Simulation summary

Task: estimate the r2SCAN+rVV10 result for the etch step CH2F2(g) → CH2F (on 1 Hf and 1 O) + F (on 2 Hf), with the surface's Hf-O parted (CH2F2 breaking its C-F bond) on bare m-HfO2(001) surface (1.06 nm² cell) (remark: not checked against measurements; the surface is metastable, as it has a lower form).
Answer: activation barrier (from the adsorbed state) 1.04 eV, transition-state energy (relative to the separated reactants) 0.21 eV and reverse barrier 3.73 eV

Task: estimate the rev-vdW-DF2//r2SCAN+rVV10 result for the reaction O-H* + ZnEt2 → O-ZnEt* + C2H6 (first ligand exchange) on GaAs(110) surface with every top-layer Ga capped by one OH and every top-layer As capped by one H (1.35 nm² cell) (remark: r2SCAN+rVV10 missed its lab check on barriers).
Answer: activation barrier (from the adsorbed state) 0.79 eV, transition-state energy (relative to the separated reactants) 0.14 eV, reverse barrier (from the adsorbed products) 1.61 eV and overall barrier (largest rise from any state to a later one, desorption included) 0.79 eV

Q: What does RPBE//r2SCAN+rVV10 give for the reaction O-H* + Co(acac)3 → O-Co(acac)2* + Hacac (first ligand exchange) on alpha-cristobalite SiO2 (101) surface, single silanol coverage 4.9 /nm² (1.63 nm² cell) (remark: r2SCAN+rVV10 missed its lab check on barriers; a structure isn't fully relaxed; its electronic state is in doubt; the saddle may be that of another motion)?
A: The activation barrier (from the adsorbed state) is 1.31 eV, the transition-state energy (relative to the separated reactants) is 1.64 eV and the reverse barrier (from the adsorbed products) is 0.58 eV.

Q: What does r2SCAN+rVV10 give for the reaction Si-H* + ZrI4 → Si-ZrI3* + HI (ligand exchange on a hydrogen-ended surface) on Si(100)-(2×1), with one H on each dimer atom (1.18 nm² cell) (remark: not checked against measurements)?
A: The activation barrier (from the adsorbed state) is 1.68 eV, the transition-state energy (relative to the separated reactants) is 1.21 eV, the reverse barrier (from the adsorbed products) is 0.04 eV and the overall barrier (largest rise from any state to a later one, desorption included) is 1.71 eV.

Q: What does ωB97M-V//r2SCAN+rVV10 give for the ligand transfer F* + Zn(CH3)2 → CH3* + ZnF(CH3), which hands CH3 to a top Al atom (originally bonded to 5 F) on (01-12) surface of α-AlF3 at its pentacoordinate site (1.92 nm² cell) (remark: r2SCAN+rVV10 missed its lab check on barriers; no saddle was found)?
A: The activation barrier (from the adsorbed state) is 2.75 eV.

Task: estimate the rev-vdW-DF2//r2SCAN+rVV10 result for the etch step (*Si)3CH + CH3(g) → (*Si)3C• + CH4(g) (CH3• taking H) on H-terminated 4H-SiC(000-1) (one H per surface C atom) (0.98 nm² cell) (remark: r2SCAN+rVV10 missed its lab check on barriers; on the hexagonally stacked one of this polytype's two terraces; semilocal DFT tends to lower or remove radicals' barriers).
Answer: activation barrier (from the adsorbed state) 0.16 eV, transition-state energy (relative to the separated reactants) 0.03 eV, reverse barrier (from the adsorbed products) 0.55 eV and overall barrier (largest rise from any state to a later one, desorption included) 0.16 eV

Q: What does HSE06-D3(BJ)//r2SCAN+rVV10 give for the etch step *SH + *SH → *S + H2S(g) (H2S forming from SH and a neighbouring SH; once the site has reacted with 2 HF) on zinc-blende-structure ZnS(110), clean (1.22 nm² cell) (remark: not checked against measurements; a higher saddle may lie on the way; a lower path may exist; the initial surface may have a lower form; the saddle covers only a later part of the step; the saddle may be that of another motion)?
A: The activation barrier (from the start of the path) is 1.48 eV.

Q: What does HSE06-D3(BJ)//r2SCAN+rVV10 with a CCSD(T) cluster correction give for the etch step (*N)2(*NH)SnF + HF(g) + H2O(g) → (*N)2SnF2···*NH2 + H2O(g) (HF adding across the Sn-N back bond (to *NH), with H2O as the proton's relay; Sn in place of the reacting Si atom) on β-Si3N4(0001) with 6.0 NH2 and 6.0 NH per nm² (1.50 nm² cell) (remark: r2SCAN+rVV10 missed its lab check on barriers; a lower path may exist)?
A: The activation barrier (from the adsorbed state) is 1.44 eV.

Q: What does HSE06-D3(BJ)//r2SCAN+rVV10 give for the reaction OH* + H* → O* + H2(g) (elimination from an adsorbed fragment; the group's H leaves with the other site's H, and its O atom bonds to that site) at two bonded surface atoms (Ga-OH and N-H) on otherwise uncovered (10-10) surface of GaN (1.32 nm² cell) (remark: not checked against measurements)?
A: The activation barrier is 4.90 eV and the reverse barrier (from an intermediate) is 0.77 eV.

Q: What does r2SCAN on r2SCAN+rVV10 geometries give for the reaction Si-OH + CH3OH → Si-OCH3 + H2O of one molecule with one Si-OH bond in amorphous SiO2 with one OH group to six Si (modelled as Si36O75H6) (mean over 3 typical bonds) (remark: barely checked against measurements; the glass is a bond-switching model; probably about 0.2 eV too low, to judge by coupled cluster on molecules; at some sites a higher saddle may lie on the way; at some sites it includes the molecule's move from another atom, where it may react more easily)?
A: The activation barrier (from the molecule's lowest state beside the bond) is 1.50 eV.

Task: estimate the RPBE//r2SCAN+rVV10 result for the reaction H2O → OH* + H* (dissociative adsorption) on bare Re(0001) (1.05 nm² cell) (remark: r2SCAN+rVV10 missed its lab check on barriers).
Answer: activation barrier (from the adsorbed state) 0.79 eV, transition-state energy (relative to the separated reactants) 0.62 eV and reverse barrier 1.35 eV

Q: What does rev-vdW-DF2//r2SCAN+rVV10 give for the reaction N-H* + Si2Cl6 → N-Si(SiCl3)Cl2* + HCl (first ligand exchange; SiCl3 = trichlorosilyl) on (NH2 + H)/AlN(10-10) at a coverage of one NH2 on each surface Al and one H on each surface N (0.93 nm² cell) (remark: r2SCAN+rVV10 missed its lab check on barriers; the saddle may be that of another motion)?
A: The activation barrier (from the adsorbed state) is 0.39 eV, the transition-state energy (relative to the separated reactants) is -0.91 eV, the reverse barrier (from the adsorbed products) is 0.84 eV and the overall barrier (largest rise from any state to a later one, desorption included) is 1.46 eV.

Task: estimate the HSE06-D3(BJ)//r2SCAN+rVV10 result for the reaction O-H* + O-La(iPrCp)2* → (O)2La(iPrCp)* + iPrCpH (later ligand exchange; following O-H* + La(iPrCp)3 → O-La(iPrCp)2* + iPrCpH; the grafted La is bonded to one O and two OH of the surface) on hydroxylated hexagonal La2O3(0001), with 10.0 OH per nm² (1.20 nm² cell) (remark: r2SCAN+rVV10 missed its lab check on barriers).
Answer: activation barrier 1.01 eV, reverse barrier (from the adsorbed products) 0.11 eV and overall barrier (largest rise from any state to a later one, desorption included) 2.08 eV

Task: estimate the RPBE//r2SCAN+rVV10 result for the reaction H* + Cl* → HCl(g) (recombinative desorption) at neighbouring atoms of two dimers in one row (Ge-H and Sn-Cl) on otherwise H-covered Ge(001)-2×1 (2.56 nm² cell) (remark: r2SCAN+rVV10 missed its lab check on barriers; no saddle was found).
Answer: activation barrier 1.45 eV

Task: estimate the RPBE//r2SCAN+rVV10 result for the etch step *TiF + HF(g) → *TiF-F + H (on 1 O) (HF splitting its H-F bond; once the site has reacted with 1 HF) on bare rutile TiO2(110) (1.15 nm² cell) (remark: not checked against measurements; a higher saddle may lie on the way; sensitive to the slab's thickness).
Answer: activation barrier (from the adsorbed state) 0.51 eV, transition-state energy (relative to the separated reactants) 0.29 eV and reverse barrier 0.34 eV

Task: estimate the ωB97M-V//r2SCAN+rVV10 result for the etch step *Al + *OH + HF(g) + HF(g) → *Al-F + HF(g) + H2O(g) (HF turning OH into H2O, with a second HF as the proton's relay) on hydroxylated Al2O3(0001) facet (alpha phase, bridge-site OH at 15.3 per nm²) (1.37 nm² cell) (remark: not checked against measurements; a barrierless path may exist; a higher saddle may lie on the way; a lower path may exist; a surface atom is also pulled from its site; the saddle covers only a later part of the step).
Answer: activation barrier (from the adsorbed state) 1.60 eV and transition-state energy (relative to the separated reactants) 0.14 eV